Formula & Space group & System & Functional & Remark & Result \\
\hline
TiWO5 & #25 & under uniaxial strain of +1.6% in the [010] direction, other dimensions fixed & r²SCAN & - & nearest-neighbor distance averaged over all atoms 1.821 Å; distance from titanium to the closest atom in its first coordination shell 1.743 Å; longest Ti bond length in the first coordination shell 1.816 Å \\
WZrS4 & - & two-dimensional structure, uniaxially strained in-plane by +1%, normal to a shortest lattice vector, remaining dimensions unchanged & PBE & - & nearest-neighbor distance averaged over all atoms 2.462 Å; thickness between the outermost atoms 3.191 Å; distance from sulfur to the closest atom in its first coordination shell 2.443 Å; longest S bond length in the first coordination shell 2.638 Å \\
InGaS2 & #187 & uniaxial strain ε = -3% along [0001] & PBE+D3(BJ) & without LO-TO splitting & ω_max(Γ) 333 1/cm \\
CdHgBr2I2 & #115 & under biaxial strain of -3% in the (001) plane & HSE06@PBE & - & theoretical band gap E_g 2.1 eV \\
Au4InGa & #5 & - & PBEsol & - & average Ga-site bond length (12 nearest neighbors) 3.027 Å \\
TiSiC2 & #160 & - & PET-MAD-S 1.6+D3(BJ) (machine-learned potential) & without LO-TO splitting & ω_max(Γ) 799 1/cm \\
Ge7C3 & #44 & - & r²SCAN & - & theoretical band gap E_g 0.0 eV \\
In4P2NSb & #160 & under biaxial strain of -0.5% in the (0001) plane & r²SCAN & - & density of states within about 0.2 eV of the Fermi energy 0.110 states/eV per atom; elastic strain energy 0.600 meV/atom; average in-plane stress (tensile positive) -0.625 GPa \\